Simulation summary

rhombohedral V2RhC [R3m, No. 160], (11-20)-oriented surface, t_film = 7.1 Å | BEEF-vdW | WF: 4.23 eV
rhombohedral TiPd4Al3 [R-3m, No. 166], (11-20)-oriented surface, t_film = 6.5 Å | r²SCAN+SOC | WF: 4.60 eV
monoclinic RuO2 [C2/m, No. 12], (110)-oriented surface, t_film = 9.0 Å | LDA | WF: 5.03 eV; vs measured: RuO2 (P42/mnm): work function 5 eV (approximate, electrode)
cubic TaIrZn2 [F-43m, No. 216], (110)-oriented surface, t_film = 8.7 Å | MGGAC | WF: 4.71 eV
hexagonal RuRh3 [P63/mmc, No. 194], (0001)-oriented surface, t_film = 8.6 Å | SG4 | WF: 5.17 eV
trigonal Sn2GeSi [P-3m1, No. 164], (10-10)-oriented surface, H-capped slab of thickness 7.3 Å | LDA | WF: 4.25 eV
tetragonal WCo8 [I4/mmm, No. 139], (001)-oriented surface, t_film = 5.2 Å | PBEsol | WF: 4.88 eV
MgSc3In2, slab model of the (10-10) surface, approx. thickness: 9 Å, orientation: {211} (parent cubic basis), substitution: Ga for outermost In | HSE06 | WF: 3.60 eV
orthorhombic TiCo6Al5 [Cmmm, No. 65], (010)-oriented surface, t_film = 6.0 Å | HSE06 | WF: 4.68 eV
PtHg, slab model of the (110) surface, with a thickness of about 8 Å | WC | WF: 4.88 eV
orthorhombic PdNi2B [Cmcm, No. 63], (001)-oriented surface, t_film = 13.3 Å | HSE06 | WF: 4.11 eV
orthorhombic RuIn3 [Pnma, No. 62], (100)-oriented surface, t_film = 3.6 Å | HSE06 | WF: 3.34 eV
tetragonal CaNiRuGe2 [I-4m2, No. 119], (100)-oriented surface, t_film = 6.0 Å | vdW-DF3-opt2 | WF: 4.37 eV
tetragonal Ag9Cu [P4/m, No. 83], (110)-oriented surface, t_film = 9.0 Å | HISS | WF: 4.10 eV
TiNiSnS3, As-on-Sn substitution (As_Sn) in a sheet, sublattice concentration 1/6 | HSE06 (remark: doubtful) | WF: 4.64 eV
monoclinic Ba3Ag4Sn2 [C2/m, No. 12], (001)-oriented surface, t_film = 9.3 Å | r²SCAN+SOC | WF: 3.47 eV
MoCr, slab model of the (110) surface, with a thickness of about 10 Å | v2-sregTM | WF: 4.73 eV
YB6 [Pm-3m], (110) surface, 5.8 Å film | r²SCAN+SOC | WF: 5.16 eV; vs measured: YB6 (Pm-3m): work function 2.22 eV (extrapolated to 0 K; increases linearly with temperature, thermionic emission)
Ba2Cu4Zn5 [C2/m], (001) surface, 12.4 Å film | GAM | WF: 3.02 eV
monoclinic Ir2Al8Ge [C2/m, No. 12], (010)-oriented surface, t_film = 7.1 Å | r²SCAN | WF: 4.33 eV
cubic TiMnRuSn [F-43m, No. 216], (110)-oriented surface, t_film = 4.3 Å | r²SCAN (remark: doubtful) | WF: 4.18 eV
monoclinic Nb2Sn3S6Se4 [Cm, No. 8], nanosheet, 2-layer-thick film | LDA (remark: doubtful) | WF: 5.74 eV
rhombohedral TiNbMo4Ru2 [R-3m, No. 166], (11-20)-oriented surface, t_film = 8.8 Å | r²SCAN | WF: 4.58 eV
Sr6MgAg, slab model of the (100) surface, approximately 9 Å in thickness, {110}-oriented in the parent tetragonal frame, zinc in place of the outermost magnesium | PBEsol | WF: 2.63 eV
Zr3Zn2O [P4132], (001) surface, 7.2 Å film | r²SCAN | WF: 3.46 eV
Pd2Au6Al, slab model of the (100) surface, approximately 14 Å thick, indexed in the ordered unit cell, with Ag on the outermost Au sites | HISS+SOC | WF: 4.46 eV
Y3PdAl3Si2, slab model of the (10-10) surface, film thickness ~12 Å, plane indexed on the ordered lattice | vdW-DF3-opt2 | WF: 3.19 eV
tetragonal TiNb2Mn3 [P4/mmm, No. 123], (110)-oriented surface, t_film = 6.4 Å | AM05 | WF: 4.16 eV
MgSc2B6, slab model of the (10-10) surface, thickness ≈ 14 Å, indexed as {11-20} in the underlying hexagonal cell, Y substituted for the outermost Sc | vdW-DF2 | WF: 3.16 eV
tetragonal V7Ge [I4/mmm, No. 139], (100)-oriented surface, t_film = 8.4 Å | HSE06 | WF: 4.57 eV
AgCuAu2Sn2 [Cmme], (010) surface, 13.3 Å film | HSE06 | WF: 4.53 eV
orthorhombic AuAg4Al [Cmmm, No. 65], (010)-oriented surface, t_film = 12.5 Å | LDA (remark: doubtful) | WF: 4.76 eV